Calculated properties

According to r2SCAN, MgPt3Ga3 [R-3] has a quadrupole coupling size (Ga) of 32.4 MHz and a highest NQR line (Ga) of 17.0 MHz.